Calculated properties

## TlAgPbF₆ (space group P4₂nm, No. 102)
r2SCAN results
Vzz at the Tl nucleus: 8.55 ×10²¹ V/m²
electric field gradient asymmetry η at the thallium nucleus: 0.97
Vzz at the Ag nucleus: 3.94 ×10²¹ V/m²
electric field gradient asymmetry η at the silver nucleus: 0.43
Vzz at the Pb nucleus: 10.4 ×10²¹ V/m²
electric field gradient asymmetry η at the lead nucleus: 0.19

## C₄H₁₀O (space group P1, No. 1)
r2SCAN+rVV10 results
dNN(H–O): 0.98 Å
dNN(C–H): 1.09 Å

## Zr₃Ni₂Ge₄ (space group C2/m, No. 12)
r2SCAN results
mean Bader effective charge QB of Zr: 1.50 e
mean Bader effective charge QB of Ni: -0.47 e
mean Bader effective charge QB of Ge: -0.89 e

## SrAgPaS4 (space group Imma)
r2SCAN+rVV10 results
a-axis electron effective mass: 3.8 mₑ
me* along b: 12 mₑ

## Mg₈RhBi₂ (space group C2/m, No. 12)
r2SCAN results
Re εr at 633 nm wavelength: 0.35
Im(ε) at 633 nm: 24

## Y₂Pt₁₂Si₇ (space group P3̄, No. 147)
r2SCAN results
DOS at the Fermi level: 0.23 per eV per atom

## Ti6MnSn2 (space group P-62m)
r2SCAN results
ρλ along the worst axis: 38.2 ×10⁻¹⁶ Ω m²

## Fr₂PbS₃ (space group C2/m, No. 12)
r2SCAN+rVV10 results
dNN(Pb–S): 2.43 Å
dNN(Fr–S): 3.42 Å

## CoTcCl₆ (space group C2/m, No. 12)
r2SCAN+U+rVV10 results
me*: 33.00 mₑ

## FrFeF₆ (space group R3̄m, No. 166)
r2SCAN+U results
E_f: -2.2 eV/atom

## Hf₄RuIr₃ (space group I4/mmm, No. 139)
r2SCAN results
PDOS(EF) of hafnium 5d orbitals per eV per atom of Hf: 0.42
PDOS(EF) of ruthenium 4d orbitals per eV per atom of Ru: 0.47
PDOS(EF) of iridium 5d orbitals per eV per atom of Ir: 0.38

## Y₈CuAl₂ (space group C2/m, No. 12)
r2SCAN results
logarithmic volume derivative of the magnetic moment: 7.56
B: 47.8 GPa

## SrLa₂Pd₉ (space group R3̄m, No. 166)
r2SCAN results
G: 32.4 GPa
elastic modulus: 88.9 GPa
ν: 0.37
crystallographic density Dx: 9.50 g cm⁻³
B: 117 GPa
universal anisotropy: 1.3

## La₃Au₂Ga₄ (space group C2/m, No. 12)
r2SCAN results
imaginary part of the interband dielectric function at 0.5 eV: 43
imaginary part of the interband dielectric function at 0.75 eV: 29
imaginary part of the interband dielectric function at 1 eV: 37
imaginary part of the interband dielectric function at 1.25 eV: 34
imaginary part of the interband dielectric function at 1.5 eV: 30
imaginary part of the interband dielectric function at 2 eV: 22

## CaMn(SeO4)2 (space group R-3)
r2SCAN+U results
avg. Bader vol. (Ca): 13.4 Å3
avg. Bader vol. (Mn): 10.0 Å3
avg. Bader vol. (Se): 8.0 Å3
avg. Bader vol. (O): 14.0 Å3

## K3Ba2PaSe6 (space group C2/m)
r2SCAN+rVV10 results
Pa 5f-band center vs. VBM (occupied states): -0.66 eV
4p orbital population per Se atom (occupied states): 5.0
Se 4p-band center vs. VBM (occupied states): -1.06 eV